DFT results

an α-In2Se3-type monolayer of Al2S2Se (S-Al-Se-Al-S from the bottom), relaxed from a polar start, fourfold metal below and sixfold above
functional: HSE06 on r2SCAN+rVV10 geometries
remark: not checked against measurements; another form is lower than the polar one
out-of-plane 2D polarisation (positive upwards): -19.28 pC/m
change in electrostatic potential from the vacuum below to the vacuum above: -2.177 V